First-principles data

HfOS (P4/nmm)
functional: r²SCAN
energy of formation: -2.80 eV per atom

AuSi3Sr (I4mm)
functional: r²SCAN
energy of formation: -0.37 eV per atom

Sr3PbH2 (Cmcm)
functional: r2SCANh
energy of formation: -0.71 eV per atom

Cl6Cs2PbPd (Fm-3m)
functional: r2SCANh
energy of formation: -1.57 eV per atom

As2Ca2Zn (Cmc21)
functional: HSE
energy of formation: -1.09 eV per atom

Ce2Pt4RhSi3 (Ibam)
functional: r²SCAN
energy of formation: -1.15 eV per atom

MnHfTiO5 (Cmc21)
functional: GGA-PBE
energy of formation: -2.76 eV per atom

Al7Cr6Cu7Se20 (C2)
functional: r2SCAN+rVV10
energy of formation: -0.63 eV per atom